Calculations on Hf3Cu4 (space group I4/mmm, No. 139) with r²SCAN yield a mean Bader charge (Hf) of 1.05 e and a mean Bader charge (Cu) of -0.71 e.